First-principles data

| Compound | Case | Theory | Number of gauche dihedrals in the tail chains [per cell] | Average number of bonds formed with the substrate [per molecule] | Average adsorbate–substrate bond length d(O–Cu) [Å] |
|---|---|---|---|---|---|
| clean Cu(100) | ordered monolayer of the sulfonic acid C12H26O3S (R-SO3H → RSO3* + ½ H2, R = dodecyl), molecules packed at 3.94 per nm², 1 to a cell | rev-vdW-DF2 | 0 | 4 | 2.20 |